First-principles data

## BaZn₄ (I4/mmm)
DFT (r2SCAN) results
absorption cross section per particle volume (C_abs/V) for a small sphere immersed in water, 400 to 700 nm: 20 μm²/μm³
absorption cross section per particle volume (C_abs/V) for a small sphere immersed in water, 700 to 1350 nm: 4.6 μm²/μm³

## BaMg₆Sn₂ (P4/mmm)
DFT (r2SCAN) results
absorption cross section per particle volume (C_abs/V) for a small sphere immersed in water, 400 to 700 nm: 13 μm²/μm³
absorption cross section per particle volume (C_abs/V) for a small sphere immersed in water, 700 to 1350 nm: 3.7 μm²/μm³

## SrCaAuAl (Amm2)
DFT (r2SCAN) results
absorption cross section per particle volume (C_abs/V) for a small sphere immersed in water, 400 to 700 nm: 41 μm²/μm³
absorption cross section per particle volume (C_abs/V) for a small sphere immersed in water, 700 to 1350 nm: 6.3 μm²/μm³

## MoRuZn (I4mm)
DFT (r2SCAN) results
absorption cross section per particle volume (C_abs/V) for a small sphere immersed in water, 400 to 700 nm: 8.3 μm²/μm³
absorption cross section per particle volume (C_abs/V) for a small sphere immersed in water, 700 to 1350 nm: 3.4 μm²/μm³

## Ti₂TaB (Cmcm)
DFT (r2SCAN) results
absorption cross section per particle volume (C_abs/V) for a small sphere immersed in water, 400 to 700 nm: 13 μm²/μm³
absorption cross section per particle volume (C_abs/V) for a small sphere immersed in water, 700 to 1350 nm: 4.2 μm²/μm³

## BaPt₂SnBi (P2₁/m)
r2SCAN+rVV10 results
absorption cross section per particle volume (C_abs/V) for a small sphere immersed in water, 400 to 700 nm: 23 μm²/μm³
absorption cross section per particle volume (C_abs/V) for a small sphere immersed in water, 700 to 1350 nm: 6.4 μm²/μm³

## Ca₂Pd₄ZnSi₃ (P4̄m2)
DFT (r2SCAN) results
absorption cross section per particle volume (C_abs/V) for a small sphere immersed in water, 400 to 700 nm: 33 μm²/μm³
absorption cross section per particle volume (C_abs/V) for a small sphere immersed in water, 700 to 1350 nm: 5.0 μm²/μm³

## AgAuSn₂ (P2₁/m)
DFT (r2SCAN) results
absorption cross section per particle volume (C_abs/V) for a small sphere immersed in water, 400 to 700 nm: 12 μm²/μm³
absorption cross section per particle volume (C_abs/V) for a small sphere immersed in water, 700 to 1350 nm: 2.6 μm²/μm³

## Ca4La2As3O2 (I4/mmm)
DFT (r2SCAN) results
absorption cross section per particle volume (C_abs/V) for a small sphere immersed in water, 400 to 700 nm: 6.7 μm²/μm³
absorption cross section per particle volume (C_abs/V) for a small sphere immersed in water, 700 to 1350 nm: 3.0 μm²/μm³

## β-Nb₂N
DFT (r2SCAN) results
absorption cross section per particle volume (C_abs/V) for a small sphere immersed in water, 400 to 700 nm: 11 μm²/μm³
absorption cross section per particle volume (C_abs/V) for a small sphere immersed in water, 700 to 1350 nm: 3.5 μm²/μm³

## Nb₃C₂ (R3̄c)
DFT (r2SCAN) results
absorption cross section per particle volume (C_abs/V) for a small sphere immersed in water, 400 to 700 nm: 13 μm²/μm³
absorption cross section per particle volume (C_abs/V) for a small sphere immersed in water, 700 to 1350 nm: 4.1 μm²/μm³

## ScCuB (Cmcm)
DFT (r2SCAN) results
absorption cross section per particle volume (C_abs/V) for a small sphere immersed in water, 400 to 700 nm: 13 μm²/μm³
absorption cross section per particle volume (C_abs/V) for a small sphere immersed in water, 700 to 1350 nm: 6.4 μm²/μm³

## BaMg₂Pb₂ (P4/nmm)
DFT (r2SCAN) results
absorption cross section per particle volume (C_abs/V) for a small sphere immersed in water, 400 to 700 nm: 11 μm²/μm³
absorption cross section per particle volume (C_abs/V) for a small sphere immersed in water, 700 to 1350 nm: 8.1 μm²/μm³

## ZrRh5As (P4/mmm)
DFT (r2SCAN) results
absorption cross section per particle volume (C_abs/V) for a small sphere immersed in water, 400 to 700 nm: 11 μm²/μm³
absorption cross section per particle volume (C_abs/V) for a small sphere immersed in water, 700 to 1350 nm: 5.1 μm²/μm³

## Ti6Ni16Ge7 (Fm-3m)
DFT (r2SCAN) results
absorption cross section per particle volume (C_abs/V) for a small sphere immersed in water, 400 to 700 nm: 13 μm²/μm³
absorption cross section per particle volume (C_abs/V) for a small sphere immersed in water, 700 to 1350 nm: 4.8 μm²/μm³

## BaCuGe₂ (R3̄m)
DFT (r2SCAN) results
absorption cross section per particle volume (C_abs/V) for a small sphere immersed in water, 400 to 700 nm: 14 μm²/μm³
absorption cross section per particle volume (C_abs/V) for a small sphere immersed in water, 700 to 1350 nm: 5.5 μm²/μm³